Simulation summary

HSE gives the (110) facet of tetragonal SrLa4Ag5 (P4/mmm) (film thickness 8.0 Å) a calculated band gap of 0.0 eV. HSE gives trigonal Ru2RhAl3 (P-3m1) a calculated band gap of 0.0 eV. HSE gives orthorhombic OsGa2 (Fddd) a calculated band gap of 1.3 eV. HSE predicts that the (001) surface of Ti2NbIn (Cmcm) (9.4 Å film) has a calculated band gap of 0.0 eV. r²SCAN predicts that a (001) slab of Tm (thulium) (thickness ~8 Å, Y replacing the outermost Tm atoms) has a calculated band gap of 0.0 eV. HSE gives Mg3Ta2TiOs6 (Cmmm) a calculated band gap of 0.0 eV. GGA-PBEsol gives a (100) slab of Au6AgIn2 (thickness ~9 Å, Cu replacing the outermost In atoms) a calculated band gap of 0.0 eV. HSE12 gives a (010) film of SrSn2Se3 (about 11 Å thick (on the ordered crystal's own axes), with Te for the outermost Se) a calculated band gap of 1.2 eV. SOGGA gives orthorhombic Ir5Al6 (Immm) a calculated band gap of 0.0 eV. HSE gives a (11-20) slab of SrNiSi2 (approximately 10 Å thick, indexed in the unit cell of the ordered structure) a calculated band gap of 0.0 eV. HSE12+SOC predicts that the (100) surface of Hf2IrSi2 (Immm) (3.8 Å film) has a calculated band gap of 0.0 eV. SCAN0 predicts that In2BiSbO8 (Immm) has a calculated band gap of 2.2 eV. HSE predicts that monoclinic Hf2Zr2N3 (C2/m) has a calculated band gap of 0.0 eV. HSEsol gives the (11-20) facet of trigonal NbTi2C3 (P-3m1) (film thickness 9.2 Å) a calculated band gap of 0.0 eV. GGA-PBEsol predicts that the (110) facet of orthorhombic HfTiSe4 (Imma) (film thickness 10.3 Å) has a calculated band gap of 0.2 eV. LDA predicts that orthorhombic Ni2AsPO8 (Imm2) has a calculated band gap of 0.0 eV. HSE gives the (010) surface of AgZnGaTe3 (Cm) (10.8 Å film) a calculated band gap of 2.1 eV. HSE gives the (010) facet of monoclinic Cs2CaCd2S4 (C2/m) (film thickness 6.3 Å) (remark: doubtful: the cell's symmetry or starting geometry may have kept it from a lower structure) a calculated band gap of 1.9 eV. HSE predicts that orthorhombic Ag2H2F5 (Immm) has a calculated band gap of 0.0 eV. sX-LDA gives the (010) facet of monoclinic SrH2PbO2Br2 (Cm) (film thickness 10.1 Å) a calculated band gap of 3.9 eV. PBEsol+D3 gives the (001) surface of Li2AuSn2 (I41/amd) (4.9 Å film) a calculated band gap of 0.0 eV. HSE predicts that the (110) facet of cubic La2AuGe (Fm-3m) (film thickness 10.5 Å) has a calculated band gap of 0.0 eV. GGA-PBEsol gives the (10-10) surface of WRh5 (P-62m) (16.3 Å film) a calculated band gap of 0.0 eV. OFR2 gives cubic WO2 (tungsten dioxide) (Fm-3m) a calculated band gap of 0.0 eV. HSE03 predicts that the (101) facet of tetragonal ThFe2Ge2 (I4/mmm) (film thickness 11.3 Å) has a calculated band gap of 0.0 eV. LC-ωPBE gives Na2PtSe2 (Cmc21) a calculated band gap of 6.9 eV. GGA-PBEsol predicts that the (010) surface of CuIn2Sn2 (C2/c) (11.5 Å film) has a calculated band gap of 0.0 eV. HISS predicts that the (110) facet of monoclinic RbTlS (C2/m) (film thickness 16.8 Å) has a calculated band gap of 2.1 eV. GGA-PBEsol gives tetragonal TaNb3Mn2Ru6 (I4mm) a calculated band gap of 0.0 eV. WC predicts that monoclinic CdMg4ZnTe6 (Cm) has a calculated band gap of 1.6 eV. HSE12s gives the (010) facet of monoclinic LaSeO3F (P2_1/m) (film thickness 11.1 Å) (remark: doubtful: the cells may differ in a second way, such as a distortion that only some of them made, so their differences needn't come from the stated change) a calculated band gap of 5.7 eV. GGA-PBEsol gives rhombohedral Y3C (R-3m) a calculated band gap of 0.0 eV.